DFT results

Formula; Symmetry; Case; Functional; Remark; Result
orthorhombic LiSnNO; No. 59; -; MACE-MPA-0 (machine-learned potential); -; "G_VRH 67.47 GPa; isotropic Young's modulus in the Voigt–Reuss–Hill (VRH) scheme 168.0 GPa; VRH Poisson's ratio 0.245; polycrystalline longitudinal sound velocity 5.848 km s⁻¹; transverse sound velocity v_t of the polycrystalline aggregate 3.399 km s⁻¹; Debye temperature derived from elastic moduli 503.9 K"
SrPtP6; C2/m; -; r2SCAN meta-GGA; -; "G_VRH 28.38 GPa; isotropic Young's modulus in the Voigt–Reuss–Hill (VRH) scheme 72.04 GPa; VRH Poisson's ratio 0.269; polycrystalline longitudinal sound velocity 4.485 km s⁻¹; transverse sound velocity v_t of the polycrystalline aggregate 2.520 km s⁻¹"
orthorhombic PtCo₂PdNi₄; No. 47; -; MACE-MPA-0 (machine-learned potential); -; "G_VRH 97.64 GPa; isotropic Young's modulus in the Voigt–Reuss–Hill (VRH) scheme 252.4 GPa; VRH Poisson's ratio 0.292; polycrystalline longitudinal sound velocity 5.479 km s⁻¹; transverse sound velocity v_t of the polycrystalline aggregate 2.967 km s⁻¹; Debye temperature derived from elastic moduli 427.7 K"
tetragonal ordered MgSe₀.₈Te₀.₂; No. 139; -; MACE-MPA-0 (machine-learned potential); -; "G_VRH 37.11 GPa; isotropic Young's modulus in the Voigt–Reuss–Hill (VRH) scheme 91.51 GPa; second-order elastic constant C11 107.3 GPa; second-order elastic constant C12 31.42 GPa; second-order elastic constant C13 32.83 GPa; second-order elastic constant C33 105.5 GPa"
trigonal RbAgSiF₆; No. 149; -; DFT (PBEsol); -; "G_VRH 8.36 GPa; isotropic Young's modulus in the Voigt–Reuss–Hill (VRH) scheme 22.72 GPa; second-order elastic constant C11 55.68 GPa; second-order elastic constant C12 43.76 GPa; second-order elastic constant C13 14.98 GPa"
monoclinic Nb₈CuNi₃; No. 12; -; MACE-MPA-0 (machine-learned potential); -; "G_VRH 42.88 GPa; isotropic Young's modulus in the Voigt–Reuss–Hill (VRH) scheme 119.2 GPa; VRH Poisson's ratio 0.390; polycrystalline longitudinal sound velocity 5.272 km s⁻¹; transverse sound velocity v_t of the polycrystalline aggregate 2.236 km s⁻¹; Debye temperature derived from elastic moduli 299.5 K"
cubic Sr₂CdSeO₆; No. 225; keeping the Ba₂CdSeO₆ lattice; BEEF-vdW; -; "G_VRH 27.34 GPa; isotropic Young's modulus in the Voigt–Reuss–Hill (VRH) scheme 73.81 GPa; second-order elastic constant C11 150.8 GPa; second-order elastic constant C12 47.60 GPa; second-order elastic constant C44 17.35 GPa; VRH Poisson's ratio 0.350"
monoclinic Au₂HgSiS₃Se; No. 8; -; DFT (PBEsol); doubtful; "G_VRH 7.56 GPa; isotropic Young's modulus in the Voigt–Reuss–Hill (VRH) scheme 21.06 GPa; VRH Poisson's ratio 0.392; polycrystalline longitudinal sound velocity 2.391 km s⁻¹; transverse sound velocity v_t of the polycrystalline aggregate 1.006 km s⁻¹"
monoclinic ordered Cs₂Na₀.₅Li₀.₅BP₂; No. 8; -; SevenNet-l3i5 (machine-learned potential); -; "G_VRH 6.15 GPa; isotropic Young's modulus in the Voigt–Reuss–Hill (VRH) scheme 15.37 GPa; VRH Poisson's ratio 0.250; polycrystalline longitudinal sound velocity 2.462 km s⁻¹; transverse sound velocity v_t of the polycrystalline aggregate 1.421 km s⁻¹; Debye temperature derived from elastic moduli 147.7 K"
KInSe2; R-3m; on the lattice of AgInSe2; DFT (PBEsol); -; "G_VRH 30.67 GPa; isotropic Young's modulus in the Voigt–Reuss–Hill (VRH) scheme 83.30 GPa; second-order elastic constant C11 142.7 GPa; second-order elastic constant C12 74.34 GPa; second-order elastic constant C13 88.57 GPa"
VCo3; I4/mmm; -; PET-OMat-S (machine-learned potential); -; "G_VRH 114.3 GPa; isotropic Young's modulus in the Voigt–Reuss–Hill (VRH) scheme 287.5 GPa; second-order elastic constant C11 290.9 GPa; second-order elastic constant C12 158.4 GPa; second-order elastic constant C13 149.6 GPa; second-order elastic constant C33 283.1 GPa"
KTlBiH; P3m1; -; DFT (PBEsol); -; "G_VRH 10.15 GPa; isotropic Young's modulus in the Voigt–Reuss–Hill (VRH) scheme 25.61 GPa; second-order elastic constant C11 50.32 GPa; second-order elastic constant C12 20.94 GPa; second-order elastic constant C13 9.55 GPa; second-order elastic constant C33 14.92 GPa"